Computed values

| crystal | space group | case | theory | result |
|---|---|---|---|---|
| InSc$_2$Lu$_2$N$_5$ | R3m | - | r2SCAN | average volume per atom 12.4 Å3/atom |
| ZnSr$_2$O$_2$Br$_2$ | C2/m | biaxially strained by +1% in the (100) plane | AM05 | theoretical smallest valence-to-conduction band gap at the same k-point 3.712 eV |